DFT results

DFT-LDA predicts that Zn3SeTe2 (space group Imm2) has a harmonic mean of the directional hole effective masses of 0.168 m₀.
rVV10 gives Zr2TiSe3H3I3 (space group Cm) a harmonic mean of the directional hole effective masses of 1.181 m₀, a G_VRH of 22.87 GPa, a polycrystalline Young's modulus (Hill) of 58.21 GPa, a maximum zone-centre vibrational frequency of the computational cell of 1053 cm-1, a ZrSeHI–TiSeHI mixing energy (R3m endmembers as reference) of 8.794 meV per atom and a Poisson's ratio (Hill) of 0.272.
r²SCAN predicts that Rb4H3I (space group Pm-3m) (remark: doubtful) has a harmonic mean of the directional hole effective masses of 2.061 m₀.
GGA-PBEsol gives Cd4S3Te (space group Cm) a harmonic mean of the directional hole effective masses of 0.218 m₀, a G_VRH of 15.63 GPa, a polycrystalline Young's modulus (Hill) of 42.74 GPa, a Poisson's ratio (Hill) of 0.367 and a longitudinal sound speed in the polycrystalline material of 3.780 km/s.